Simulation summary

When ZnAu2O4 (#12) is calculated with HSEsol, the calculated band-gap energy is 2.57 eV.